## trigonal InTlNaCl₆ (P-31c, #163)
r²SCAN+rVV10 results
Na-site Vzz: 0.063 ×10²¹ V/m²
EFG asymmetry (Na): 0.00
magnitude of the Na quadrupole coupling constant: 0.158 MHz
maximum sodium nuclear quadrupole resonance (NQR) frequency: 0.079 MHz
Tl-site Vzz: 5.84 ×10²¹ V/m²
EFG asymmetry (Tl): 0.00

## trigonal CoBaO₂ (P3₁21, #152)
r²SCAN+U results
Ba-site Vzz: -4.84 ×10²¹ V/m²
EFG asymmetry (Ba): 0.45
magnitude of the Ba quadrupole coupling constant: 27.6 MHz
maximum barium nuclear quadrupole resonance (NQR) frequency: 14.3 MHz
Co-site Vzz: 4.42 ×10²¹ V/m²
EFG asymmetry (Co): 0.87

## monoclinic MoWNa₂O₆ (P2₁/c, #14)
r²SCAN+U results
Mo-site Vzz: -10.5 ×10²¹ V/m²
EFG asymmetry (Mo): 0.01
magnitude of the Mo quadrupole coupling constant: 5.61 MHz
maximum molybdenum nuclear quadrupole resonance (NQR) frequency: 1.68 MHz

## monoclinic NaCeO₅As (C2/c, #15)
r2SCAN meta-GGA results
As-site Vzz: -1.52 ×10²¹ V/m²
EFG asymmetry (As): 0.53
magnitude of the As quadrupole coupling constant: 11.5 MHz
maximum arsenic nuclear quadrupole resonance (NQR) frequency: 6.00 MHz

## triclinic Hf₃CeO₈ (P-1, #2)
r2SCAN meta-GGA results
Ce-site Vzz: 14.9 ×10²¹ V/m²
EFG asymmetry (Ce): 0.22

## monoclinic PuAcTl₂S₄ (P2/m, #10)
r²SCAN+rVV10 results
Ac-site Vzz: 17.1 ×10²¹ V/m²
EFG asymmetry (Ac): 0.48

## orthorhombic ZnNi₅Fe₆ (Cmmm, #65)
r2SCAN meta-GGA results
Zn-site Vzz: -0.86 ×10²¹ V/m²
EFG asymmetry (Zn): 0.37
magnitude of the Zn quadrupole coupling constant: 2.53 MHz
maximum zinc nuclear quadrupole resonance (NQR) frequency: 0.738 MHz

## trigonal ScPbKBr₆ (P-31c, #163)
r²SCAN+rVV10 results
Sc-site Vzz: -0.181 ×10²¹ V/m²
EFG asymmetry (Sc): 0.00
magnitude of the Sc quadrupole coupling constant: 0.961 MHz
maximum scandium nuclear quadrupole resonance (NQR) frequency: 0.206 MHz
Br-site Vzz: -12.9 ×10²¹ V/m²
EFG asymmetry (Br): 0.39

## monoclinic V₃SrTl₂F₁₂ (C2/m, #12)
r²SCAN+U results
Tl-site Vzz: -10.6 ×10²¹ V/m²
EFG asymmetry (Tl): 0.23
Sr-site Vzz: -6.85 ×10²¹ V/m²
EFG asymmetry (Sr): 0.61
magnitude of the Sr quadrupole coupling constant: 50.5 MHz
maximum strontium nuclear quadrupole resonance (NQR) frequency: 8.16 MHz

## LiCaCrF6 (P-31c)
r²SCAN+U results
F-site Vzz: 7.59 ×10²¹ V/m²
EFG asymmetry (F): 0.39

## Li2EuGeS4 (I-42m)
r2SCAN meta-GGA results
S-site Vzz: 13.8 ×10²¹ V/m²
EFG asymmetry (S): 0.16
magnitude of the S quadrupole coupling constant: 23.1 MHz
maximum sulfur nuclear quadrupole resonance (NQR) frequency: 11.6 MHz

## orthorhombic Ga₃ZnY₄ (Pmm2, #25)
r2SCAN meta-GGA results
Zn-site Vzz: -2.60 ×10²¹ V/m²
EFG asymmetry (Zn): 0.72
magnitude of the Zn quadrupole coupling constant: 7.67 MHz
maximum zinc nuclear quadrupole resonance (NQR) frequency: 2.13 MHz